Calculated properties

crystal, case, theory, remark, "log10 of the site-normalized net reaction rate in s⁻¹ at 150 °C, with competing channels neglected", "log10 of the site-normalized net reaction rate in s⁻¹ at 250 °C, with competing channels neglected", "log10 of the site-normalized net reaction rate in s⁻¹ at 350 °C, with competing channels neglected"
amorphous SiO2 with 4.1 OH per nm², "reaction O-H* + Hf(OtBu)4 → O-Hf(OtBu)3* + tBuOH (Hf(OtBu)4 = tetrakis(tert-butoxo)hafnium) at a full inhibitor layer of trimethoxy(propyl)silane (bound by Si(nPr)(OMe)3 + H* → SiC5H13O2* + CH4O; 2.8 per nm²), less one molecule per cell,, 1.45 nm² cell, gas at 10 Pa", transition-state theory on ωB97M-V//r²SCAN+rVV10, not checked against measurements; crowded by its periodic images; one patch of a glass that a learned potential made; the slab has a lower form; with estimated vibrations, -12.6, -11.9, -11.4
bare (0001) face of ruthenium, "reaction Hf(MeCp)2Me(OMe) → C14H19HfO* + H* (by C-H scission; Hf(MeCp)2Me(OMe) = methoxo(methyl)bis(methylcyclopentadienyl)hafnium) at a full inhibitor layer of (dimethylamino)trimethylsilane (bound by SiMe3(NMe2) → SiC5H14N* + ½ H2; 1.9 per nm²), less one molecule per cell,, supercell area 1.57 nm², p_gas = 10 Pa", transition-state theory on r²SCAN+rVV10, "not checked against measurements; an unconfirmed saddle; other bonds change too; the inhibitors move aside, over an unknown barrier; with estimated vibrations", 4.1, 4.1, 4.0